CdP₂O₆ (C2/m) / WC / electron effective mass: 0.35 electron masses
NbZr₄N₅ (R3̄m) / PBEsol / formation energy: -1.82 eV per atom